Crystal, Symmetry, Theory, Remark, Highest-frequency Γ mode without LO–TO splitting [cm⁻¹]
SrNi₂Al, "R3̄m, no. 166", LDA, without LO-TO splitting, 385